Simulation summary

The band of the skeletal bend at Mo bonded to three N and O (mixed with the skeletal bend at N bonded to two C and Mo; 2 modes per cell) at the reacting site before the step O-Mo(NMe2)3* → O-MoH(NMe2)2* + MeN=CH2 (earlier: Mo(NMe2)4 binds at O-H and loses NMe2 as HNMe2) on α-cristobalite SiO2(101) surface with 4.9 single silanol groups per nm² (1.6 nm² cell) was studied in rev-vdW-DF2 (remark: such values missed their lab check in r2SCAN+rVV10; less sure, as it couples to atoms that were held), where its intensity-weighted average harmonic wavenumber equals 339 cm-1.